Within HSE06, ScVNO (P4/mmm) is found to have a ρ of 4.960 g/cm3, an average nearest-neighbor distance ⟨d<sub>NN</sub>⟩ of 2.175 Å, an a-axis length of 3.113 Å, a c of 4.350 Å and an avg. NN distance at the Sc site (6 neighbors) of 2.192 Å.
Nb4Co3Ni3Ti2 (Pm) was studied in r2SCAN, where its ρ equals 8.364 g/cm3, its average nearest-neighbor distance ⟨d<sub>NN</sub>⟩ equals 2.500 Å, its a-axis length equals 4.929 Å, its b lattice parameter equals 7.687 Å, its c equals 4.948 Å and its angle between the a and c axes of the conventional cell equals 119.7 °.
Cu<sub>2</sub>Fe<sub>5</sub>Pd (No. 44) was studied in PBEsol, where its ρ equals 9.010 g/cm3, its average nearest-neighbor distance ⟨d<sub>NN</sub>⟩ equals 2.517 Å, its a-axis length equals 2.517 Å, its b lattice parameter equals 16.99 Å, its c equals 4.420 Å and its avg. NN distance at the Cu site (12 neighbors) equals 2.540 Å.
Within r2SCAN, Sc<sub>2</sub>MnTeO<sub>8</sub> (No. 65) (alternating spin-up and spin-down (010) planes) is found to have a ρ of 4.918 g/cm3 and an average nearest-neighbor distance ⟨d<sub>NN</sub>⟩ of 1.926 Å.